Calculated properties

| Crystal | Space group | Functional | Average volume per atom [A^3/atom] |
|---|---|---|---|
| Ni3PdAu3In2 | Cm | HSE | 15.4 |